First-principles data

formula & space group & system & functional & remark & result \\
\hline
Ru2CuAl3 & P4/nmm & neutral B interstitial, 24-atom cell & OFR2 & - & DOS near E$_F$ (about ±0.4 eV) 0.359 states/eV per atom \\
PtPd2Ni4 & R3m & - & MACE-MPA-0 (machine-learned potential) & - & ΔE$_f$ 0.0 eV per atom \\
orthorhombic Sr$_2$Ni$_4$Ga$_3$Sn & C222, #21 & substitutional Fe impurity at the Ni site (Fe$_{\mathrm{Ni}}$) (site 2 of 3), site fraction 1/12 & HSE06 & doubtful & net spin magnetisation per cell 5.882 Bohr magnetons \\
monoclinic Ba$_3$CuIn & C2/m, #12 & - & PBEsol & - & ΔE$_f$ -0.1 eV per atom \\
rhombohedral CuO$_2$Br(11$\bar{2}$0) slab & R$\bar{3}$m, #166 & t$_{film}$ = 4.7 Å & HISS & doubtful & calculated band gap E$_g$ 0.6 eV \\
cubic MgYAgCu & F$\bar{4}$3m, #216 & neutral vacancy on the Mg sublattice (V$_{\mathrm{Mg}}$), periodic cell with 32 atoms & r²SCAN+SOC & - & DOS near E$_F$ (about ±0.4 eV) 0.627 states/eV per atom \\
orthorhombic Hf$_2$N(010) slab & Pnnm, #58 & t$_{film}$ = 13.6 Å & r2SCAN & - & E$_{surf}$ 2.7 J m⁻² \\
Fe2Co4Si3Ge & Pmm2 & - & MACE-MPA-0 (machine-learned potential) & - & atomic volume 12 Å³ per atom \\
tetragonal CdO(110) slab & I4/m, #87 & t$_{film}$ = 12.8 Å & r2SCAN & - & ionization energy 5.8 eV \\
tetragonal LiCdPSe$_4$(100) slab & I$\bar{4}$, #82 & t$_{film}$ = 15.4 Å & LDA & - & ionization energy 5.9 eV \\
Hf2TiNi4Ge4 & Immm & neutral Ti-on-Ni antisite, 33-atom cell, from the pure elements & r²SCAN+rVV10 & doubtful: it includes the strain energy of another functional's geometry & defect formation energy 1.6 eV \\
tetragonal BeO & P4$_2$/mnm, #136 & - & MVS & - & median optical transition energy E$_{med}$ 15.59 eV \\